According to r²SCAN, the (010) B4Rh5Sr2 surface (Fmmm) (a half-occupied layer of Sr2Rh termination above 2 B) has a surface energy of 1.38 J/m2. At the r²SCAN level, the (110) surface of MgTa2O6 (P42/mnm) (ending in 2 O over O) shows a surface energy of 1.16 J/m2.